{"compound": "a single Pt adatom on Ni(100)", "method": "r2SCAN+rVV10", "remark": "this method missed its lab check on metal adatoms", "adsorption energy from the free atom (negative if bound) [eV]": -5.878}
{"compound": "MgAl2O4 spinel", "space_group": "Fd-3m", "system": "Ta on Al's site", "method": "DD-RSH-CAM", "distance from the Ta atom to its nearest neighbour, O (charge +2) [Å]": 1.96, "displacement of the Ta atom from the lattice site (charge +2) [Å]": 0.00, "distance from the Ta atom to its nearest neighbour, O (charge +1) [Å]": 1.98, "displacement of the Ta atom from the lattice site (charge +1) [Å]": 0.00, "distance from the Ta atom to its nearest neighbour, O (charge 0) [Å]": 2.08, "displacement of the Ta atom from the lattice site (charge 0) [Å]": 0.00}
{"compound": "Mo (molybdenum)", "space_group": "Im-3m", "system": "substitutional Bi", "method": "PBEsol on r2SCAN geometries", "remark": "not checked against measurements", "solution energy (against bulk Bi) [eV]": 2.12}
{"compound": "Ni2Al3", "space_group": "P-3m1", "system": "P trapped at a vacancy of Al, the lowest of the inequivalent Al sites, P next to 5 Ni and 6 Al", "method": "r2SCAN", "remark": "rough, from a coarse k-mesh", "relaxation volume [Å³]": -4.0}
{"compound": "Ru(0001) surface with a 1/4 ML p(2×2) oxygen adlayer in hcp hollow sites", "system": "C atom (in C8H20N2Si; bonded to N and 3 C; C-N 1.47 Å, C-C 1.53 Å) of reacted SiH2(NHtBu)2 (split into C8H20N2Si (on O and Ru) and 2 × H (on Ru)), coverage 0.57 per nm²", "method": "RPBE ΔSCF on r2SCAN+rVV10 geometries", "remark": "its lab check passed, but had no case like this; other products may be lower", "core-level C 1s binding energy (from the Fermi level, calibrated to one measured line) [eV]": 285.84}
{"compound": "α-quartz silica", "space_group": "P3221", "system": "Si-site Ga complexed with Li at an interstitial site, charge +1, spin 1/2, about C1 symmetry, nucleus: Si with 4 O at 1.60 to 1.64 Å, 3.8 Å from the atom with the most spin", "method": "r2SCAN on HSE06 geometries", "remark": "HSE06, which gave the structure, may spread the hole too far; the isotropic part lacks core polarization", "isotropic ²⁹Si hyperfine coupling a [MHz]": 6.13, "axial ²⁹Si hyperfine coupling b (A∥ = a + 2b) [MHz]": -0.41}
{"compound": "gaseous Cu(nacnac)(CNMe)", "system": "name: (N,N'-dimethyl-2,4-pentanediiminato)(methyl isocyanide)copper", "method": "r2SCAN-D4//ωB97X-D3(BJ)", "remark": "not checked against measurements; the ion is at best metastable", "anion vertical detachment energy [eV]": 0.58}
{"compound": "the transition state of the gas-phase ligand exchange SiHCl3 + Si(CH3)3(N(CH3)2) → SiCl3N(CH3)2 + SiH(CH3)3", "system": "singlet path", "method": "ωB97X-D3(BJ)", "Si-H distance (forming bond) [Å]": 1.63, "Si-H Mayer bond order (forming bond)": 0.51}
{"compound": "gas-phase ion-pair formation e⁻ + MoO2(NMe2) → MoO2⁻ + NMe2⁺ (rearranged) + e⁻", "method": "CCSD(T)//ωB97X-D3(BJ)", "remark": "not checked against measurements; some of this molecule's thresholds have a large triples correction", "thermochemical threshold energy at 0 K [eV]": 7.70}
{"compound": "reactant complex of the gas-phase oxidative addition NbCp(CO)3 + H2O → NbHCp(OH)(CO)3", "system": "singlet", "method": "r2SCAN-D4//ωB97X-D3(BJ)", "remark": "not checked against measurements", "enthalpy at 298 K relative to the separated reactants [kJ/mol]": -85.1}
{"compound": "amorphous Nb2O5 network", "system": "reaction Nb-O + NH3 → Nb-NH2 + H-O of one molecule with one Nb-O bond, at one 2.01 Å bond picked as typical, with the attacked Nb bonded to 5 O, and the leaving O to 3 Nb at angles of 105° and 124° to the bond", "method": "r2SCAN+rVV10", "remark": "not checked against measurements; a learned potential made the glass; other bonds change too; the search is unsure in glasses with a metal", "energy of the molecule beside the bond before it reacts (relative to the free gas and the empty glass) [eV]": -0.10}
{"compound": "monoclinic HfO2", "space_group": "P21/c", "system": "Ba on Hf's site next to Nb on Hf's site, charge -1, atom: Nb with 7 O at 1.87 to 2.37 Å, part of the defect", "method": "r2SCAN", "Bader charge of Nb (ground state) [e]": 2.79}